r²SCAN predicts that Ba₃Hf₂O₅S₂ in I4/mmm (600 K) has a κL along a in a single 100 nm grain of 2.5 W/m·K, a b-axis lattice thermal conductivity of a single 100 nm grain of 2.5 W/m·K and a lattice thermal conductivity along the c axis within a single 100 nm grain of 0.88 W/m·K.

r²SCAN gives Fe3Al2Si3 in P-1 (at 600 K) a κL along a in a single 100 nm grain of 4.3 W/m·K, a b-axis lattice thermal conductivity of a single 100 nm grain of 4.7 W/m·K and a lattice thermal conductivity along the c axis within a single 100 nm grain of 4.1 W/m·K.

r²SCAN predicts that Sr₃CaMn₂O₅S₂ in I4̄m2 (600 K) has a κL along a in a single 100 nm grain of 2.4 W/m·K, a b-axis lattice thermal conductivity of a single 100 nm grain of 2.4 W/m·K and a lattice thermal conductivity along the c axis within a single 100 nm grain of 0.78 W/m·K.

r2SCAN+U predicts that Ca₂Ni₃O₈ in C2/m (300 K) has a κL along a in a single 100 nm grain of 8.3 W/m·K, a b-axis lattice thermal conductivity of a single 100 nm grain of 12 W/m·K and a lattice thermal conductivity along the c axis within a single 100 nm grain of 13 W/m·K.

r2SCAN+rVV10 gives SrMgSe₂ in R3̄m (300 K) a κL along a in a single 100 nm grain of 2.7 W/m·K, a b-axis lattice thermal conductivity of a single 100 nm grain of 2.7 W/m·K and a lattice thermal conductivity along the c axis within a single 100 nm grain of 3.7 W/m·K.

r²SCAN gives ilmenite-type sodium bismuthate (300 K) a κL along a in a single 100 nm grain of 4.3 W/m·K, a b-axis lattice thermal conductivity of a single 100 nm grain of 4.3 W/m·K and a lattice thermal conductivity along the c axis within a single 100 nm grain of 1.6 W/m·K.

r²SCAN gives Sc₆TeO₁₂ in R3̄ (300 K) a κL along a in a single 100 nm grain of 4.5 W/m·K, a b-axis lattice thermal conductivity of a single 100 nm grain of 4.5 W/m·K and a lattice thermal conductivity along the c axis within a single 100 nm grain of 5.8 W/m·K.

r²SCAN predicts that LuY7O12 in I212121 (at 600 K) has a κL along a in a single 100 nm grain of 3.4 W/m·K, a b-axis lattice thermal conductivity of a single 100 nm grain of 3.4 W/m·K and a lattice thermal conductivity along the c axis within a single 100 nm grain of 3.3 W/m·K.

r²SCAN gives AgCu₂SbSe₄ in I4̄2m (300 K) a κL along a in a single 100 nm grain of 0.95 W/m·K, a b-axis lattice thermal conductivity of a single 100 nm grain of 0.95 W/m·K and a lattice thermal conductivity along the c axis within a single 100 nm grain of 0.66 W/m·K.

r²SCAN predicts that Li₃Al(BO₃)₂ in P1̄ (600 K) has a κL along a in a single 100 nm grain of 3.4 W/m·K, a b-axis lattice thermal conductivity of a single 100 nm grain of 1.9 W/m·K and a lattice thermal conductivity along the c axis within a single 100 nm grain of 2.2 W/m·K.

r²SCAN predicts that La2NSeF in C2/m (at 300 K) has a κL along a in a single 100 nm grain of 1.4 W/m·K, a b-axis lattice thermal conductivity of a single 100 nm grain of 4.1 W/m·K and a lattice thermal conductivity along the c axis within a single 100 nm grain of 1.9 W/m·K.

r2SCAN+rVV10 gives InSbS in C2/m (600 K) a κL along a in a single 100 nm grain of 0.61 W/m·K, a b-axis lattice thermal conductivity of a single 100 nm grain of 3.3 W/m·K and a lattice thermal conductivity along the c axis within a single 100 nm grain of 0.96 W/m·K.